HSE06 run on C9H7N7 (space group #7) finished: calculated min. direct gap = 4.40 eV, bandgap calculated with spin–orbit coupling (SOC) = 4.29 eV
r²SCAN run on YIrAl4 (space group #51) finished: PDOS(EF) of yttrium 4d orbitals per eV per atom of Y = 0.61, PDOS(EF) of iridium 5d orbitals per eV per atom of Ir = 0.19, PDOS(EF) of aluminum 3p orbitals per eV per atom of Al = 0.11